Calculated properties

Crystal & Space group & Case & Method & Nearest-neighbour Ga–O distance, charge state +1 [angstrom] & Δr(Ga) from the lattice site, q = +1 [angstrom] \\
\hline
MgZnO2 & Pmc21 & Ga on Mg's site, an ordered alloy & hybrid DFT (HSE06) & 1.86 & 0.01 \\